According to PBEsol, Reuss's bound at 300 K, Sc₂WCoOs₄B₂ in P4/mbm has a BR (300 K, PBEsol) of 275.5 GPa.